First-principles data

Cs2LiSb [Cmcm] | vdW-DF-C09 (remark: doubtful) | directional harmonic mean hole mass ⟨1/m_h*⟩⁻¹: 1.572 m_0
CsRbBr2F2 [Cmcm, orthorhombic] | HSE | formation energy: -1.87 eV per atom
Bi4SeS3Cl4 [Pm, monoclinic] | rev-vdW-DF2 | effective mass of electrons: 0.44 m_0
Ti3TaCoAl5 [P4mm, tetragonal] | r²SCAN | cell volume per atom: 15.2 Å³ per atom
Li2CdSiTe4 [I-42m, tetragonal] | HSE | cell volume per atom: 30.4 Å³ per atom
Ag3Cu2Al5 [Cm, monoclinic] | GGA-PBEsol | mean density of states in a window of roughly ±0.4 eV centred on E_F: 0.270 states/eV per atom
Al2CS [I-42d, tetragonal] | WC (remark: doubtful) | directional harmonic mean hole mass ⟨1/m_h*⟩⁻¹: 0.489 m_0
Co2NiAl5 [R-3m, rhombohedral] | LAK | mean density of states in a window of roughly ±0.4 eV centred on E_F: 0.508 states/eV per atom | spin polarization around the Fermi energy: -42.14 % | largest local spin magnetic moment μ_spin: 1.860 μB